Calculated properties

r2SCAN run on PtCuNi2Al4 (Amm2) finished: density of states N(E) averaged over approximately EF ± 0.2 eV = 0.295 states/eV per atom
revTPSS run on PbPtO3 (Cmcm) (remark: doubtful: it includes the strain energy of another functional's geometry) finished: formation enthalpy = -0.72 eV/atom
HSE06 run on FeRh2S4 (P-1), uniaxial [001] strain of -1% finished: calculated band gap = 0.00 eV
HSE06 run on YGa3Al2N6 (C222) finished: calculated Eg (direct) = 3.757 eV
GW (G₀W₀@r2SCAN) run on C10H6Cl2N2S2 (P-1) finished: calculated Eg (direct) = 4.461 eV
r2SCAN run on CrPt7 (I4/mmm), uniaxial [001] strain of -3% finished: a-axis lattice constant = 3.966 Å, c lattice constant = 15.25 Å, volumetric mass density = 19.63 g/cm^3, nearest-neighbor distance averaged over all atoms = 2.723 Å, shortest Cr–neighbor distance in the first coordination shell = 2.708 Å, longest Cr–neighbour distance in the first coordination sphere = 2.804 Å
PBEsol run on MnFeCo2Ni4 (Pmm2), -3% (001) biaxial strain finished: calculated band gap = 0.00 eV
r2SCAN run on FeCo2Pb (Fm-3m), on the lattice of FeCo2Ga finished: elastic stiffness constant C12 = 338.7 GPa, elastic stiffness constant C44 = 165.2 GPa, maximum site-projected spin moment = 3.061 μ_B, ν_VRH = 0.369, polycrystalline longitudinal elastic wave velocity vl = 6.122 km/s, S-wave velocity of the polycrystalline material = 2.786 km/s
SevenNet-l3i5 (machine-learned potential) run on SnGaBr5 (Immm) finished: formation enthalpy = -0.74 eV/atom
SevenNet-0 (machine-learned potential) run on Ti2W2CoPt3Si8 (C2/m), under 4 GPa (remark: doubtful: it relaxed to a cell whose proportions differ from the given one's by over 8%) finished: cell volume per atom = 14.2 Å3/atom
r2SCAN+rVV10 run on LaPtSbO6 (P-31m) (remark: doubtful: it includes the strain energy of another functional's geometry) finished: energy relative to the P312 ordering = 54.12 meV per atom
HSE06 run on Sc2InS (R-3m), uniaxial [1-100] strain of +1.5% finished: density of states N(E) averaged over approximately EF ± 0.2 eV = 0.375 states/eV per atom, mean Fermi velocity ⟨vF⟩ = 4.810 10⁵ m/s, E_strain = 1.461 meV per atom, uniaxial stress (tension positive) = 1.567 GPa